brannerite-type MnV2O6 (C2/m) by r2SCAN+U → formation energy -2.33 eV per atom [experimental value: formation enthalpy -477.9 kcal/mol (298 K, calorimetry)]
RuCu3O5 (#10) by DFT (r2SCAN) → largest atomic moment 0.82 μB, magnetisation 0.00 T, size of the spin polarisation at Fermi level 30 %